crystal & symmetry & case & functional & remark & substitutional energy [eV] \\
\hline
AgLuSn & P31m & Sb at the Sn position (next to 3 Ag and 6 Lu), 1 in 9 & r²SCAN & - & -0.20 \\
In₂TiZn & P4/mmm & Cu at the Zn position, 1 in 8 & r²SCAN+SOC & doubtful: it includes the strain energy of another functional's geometry & -0.08 \\
Pt₂Rh₂Ti₃ & C2/m & Zn at the Pt position, 1 in 8 & MACE-MPA-0 (machine-learned potential) & - & 0.99 \\
RuSn₂ & I4/mcm & Pt at the Sn position, 1 in 16 & HSE & - & 0.66 \\